Simulation summary

r²SCAN+rVV10 run on SnBiAs (space group C2/m, no. 12) finished: zz component of the Sn electric-field-gradient tensor in its principal axis system = -1.15 ×10²¹ V/m², (V_xx − V_yy)/V_zz at the Sn site = 0.60, zz component of the Bi electric-field-gradient tensor in its principal axis system = -13.9 ×10²¹ V/m², (V_xx − V_yy)/V_zz at the Bi site = 0.90, magnitude of C_Q(Bi) = 142 MHz, highest-frequency Bi NQR line = 22.0 MHz
r²SCAN run on TaNb2Rh5 (space group Pbam, no. 55) finished: zz component of the Ta electric-field-gradient tensor in its principal axis system = 6.71 ×10²¹ V/m², (V_xx − V_yy)/V_zz at the Ta site = 0.83, magnitude of C_Q(Ta) = 515 MHz, highest-frequency Ta NQR line = 102 MHz, zz component of the Nb electric-field-gradient tensor in its principal axis system = -0.87 ×10²¹ V/m², (V_xx − V_yy)/V_zz at the Nb site = 0.67
r²SCAN+rVV10 run on La2GeSe (space group P4/mmm, no. 123) finished: zz component of the Ge electric-field-gradient tensor in its principal axis system = -1.54 ×10²¹ V/m², (V_xx − V_yy)/V_zz at the Ge site = 0.00, magnitude of C_Q(Ge) = 7.30 MHz, highest-frequency Ge NQR line = 1.22 MHz, zz component of the Se electric-field-gradient tensor in its principal axis system = -3.12 ×10²¹ V/m², (V_xx − V_yy)/V_zz at the Se site = 0.00
r²SCAN run on Y3Mg3Zn2Ga (space group P-62m) finished: zz component of the Zn electric-field-gradient tensor in its principal axis system = -0.54 ×10²¹ V/m², (V_xx − V_yy)/V_zz at the Zn site = 0.00, magnitude of C_Q(Zn) = 1.59 MHz, highest-frequency Zn NQR line = 0.476 MHz, zz component of the Ga electric-field-gradient tensor in its principal axis system = -2.77 ×10²¹ V/m², (V_xx − V_yy)/V_zz at the Ga site = 0.00
r²SCAN run on AgZnF3 (space group R-3c, no. 167) finished: zz component of the F electric-field-gradient tensor in its principal axis system = 6.81 ×10²¹ V/m², (V_xx − V_yy)/V_zz at the F site = 0.41
r²SCAN run on Ca2AuGa (space group P21/m, no. 11) finished: zz component of the Ga electric-field-gradient tensor in its principal axis system = -1.56 ×10²¹ V/m², (V_xx − V_yy)/V_zz at the Ga site = 0.28, magnitude of C_Q(Ga) = 6.45 MHz, highest-frequency Ga NQR line = 3.26 MHz
r²SCAN run on MoCr2Si6 (space group C222, no. 21) finished: zz component of the Mo electric-field-gradient tensor in its principal axis system = -4.76 ×10²¹ V/m², (V_xx − V_yy)/V_zz at the Mo site = 0.78, magnitude of C_Q(Mo) = 2.53 MHz, highest-frequency Mo NQR line = 0.695 MHz, zz component of the Cr electric-field-gradient tensor in its principal axis system = -1.03 ×10²¹ V/m², (V_xx − V_yy)/V_zz at the Cr site = 0.94
r²SCAN run on Sc5Si2Se2 (space group Cmce, no. 64) finished: zz component of the Si electric-field-gradient tensor in its principal axis system = 2.66 ×10²¹ V/m², (V_xx − V_yy)/V_zz at the Si site = 0.00, zz component of the Se electric-field-gradient tensor in its principal axis system = -1.61 ×10²¹ V/m², (V_xx − V_yy)/V_zz at the Se site = 0.48